Simulation summary

Task: estimate the PBEsol result for ThOsH6 in #166.
Answer: theoretical band gap Eg 1.97 eV

Q: What does r2SCAN give for BeZn4Se3Te2 in #44 (-1.5% strain along [010], no Poisson relaxation)?
A: The lowest optical-branch frequency at the BZ center (negative for an imaginary mode) is 46.89 1/cm, the one-third of the trace of the high-frequency dielectric tensor is 6.851 and the directionally averaged long-wavelength refractive index is 2.617.

Task: estimate the Stillinger-Weber (force field) result for CdZn2S2Se in #21 (ε_biax = +1.5% in the (001) plane) (remark: doubtful: it relaxed to a cell whose proportions differ from the given one's by over 8%).
Answer: cell volume per atom 21.6 Å3/atom

Q: What does r2SCAN give for LaZnSi in #194?
A: The crystal density is 5.708 g/cm³, the average nearest-neighbor distance is 2.711 angstrom, the lattice constant a is 4.200 angstrom, the cell length c is 8.850 angstrom and the mean bond length between the La site and its 12 nearest neighbours is 3.283 angstrom.

Task: estimate the PBEsol result for 3C-carborundum in #216 (+1.5% biaxial strain parallel to (110), zero out-of-plane strain).
Answer: theoretical band gap Eg 1.16 eV
Experimentally, unstrained SiC (β, sphalerite, F-43m) has a band gap of 2.3 eV (298 K).

Q: What does PBEsol give for NaLa2TaS2O4 in #1?
A: The transverse acoustic velocity vT in polycrystalline form is 2.437 km s⁻¹ and the ΘD (elastic) is 309.9 K.

Task: estimate the PBEsol result for AgCuZnGeTe4 in #82 (ε_biax = -1.5% in the (001) plane) (remark: without LO-TO splitting).
Answer: highest phonon wavenumber at q = 0 (without LO–TO splitting) 220 1/cm

Task: estimate the PBEsol result for Rb2HfBr4I2 in C2/m.
Answer: formation energy -1.65 eV atom⁻¹